DFT results

* tetragonal LuScCu₂O₂Se₂ in P4mm: GGA-PBEsol (remark: doubtful) static k value 27
* Rb3NbSeTe3 in R3m, -1.2% biaxial strain in the (0001) plane: r²SCAN static k value 8